* monoclinic FePb4S14Sb6 in P2_1/c, No. 14: r2SCAN+rVV10 formation energy per atom -0.5 eV atom⁻¹